crystal, case, method, remark, "Ir 4f7/2 BE (vs. E_F, one-point calibration to experiment) [eV]", ΔE_B(Ir 4f7/2) relative to the substrate line [eV]
clean Ir(111), "surface Ir atom (bonded to 9 Ir, and to C of the adsorbate; 0.1 Å above the adsorbate-free surface's top heavy atom; one of 2 alike) beside the adsorbed product of the step CoCp(CO)2 → Co(C5H5)(CO)* + CO*, coverage 0.98 per nm²", RPBE ΔSCF on r²SCAN+rVV10 geometries, "its lab check passed, but had no case like this; the product may have lower forms", 60.43, -0.38